When a (10-10) slab of trigonal CsKNaP (cesium potassium sodium phosphide) (No. 164) (4.5 Å slab) is calculated with DFT-r2SCAN, the surface energy is 0.24 J/m².
When a (11-20) slab of hexagonal intermetallic Co3Ag (No. 187) (5.2 Å slab) is calculated with DFT-HSE06 (remark: doubtful: it includes the strain energy of another functional's geometry), the surface energy is 1.16 J/m².